DFT-HSE06 predicts that triclinic CuAuF5 (P-1) has a calculated least direct gap of 3.18 eV and a calculated band gap with spin-orbit coupling of 3.21 eV.

r2SCAN+U gives FrMn2P6O18 (C2/m) a states at the Fermi level of 0.099 per eV per atom.

DFT-r2SCAN gives monoclinic RuIrTe4 (P2/m) an elastic constant (C46) of 2.0 GPa.

DFT-r2SCAN gives orthorhombic Pd5CuZn6 (Cmmm) a states at the Fermi level of 0.23 per eV per atom.